HSE06 run on tetragonal Pd2AgSb in P4/mmm finished: DOS within ~0.2 eV of EF = 0.313 states/eV per atom, Fermi velocity averaged over the Fermi surface = 9.006 10⁵ m/s
SOGGA run on monoclinic Co4PdPt3 in Cm finished: DOS within ~0.2 eV of EF = 0.939 states/eV per atom, spin polarization near EF = -69.73 %, max. atomic spin moment ms = 1.918 μ_B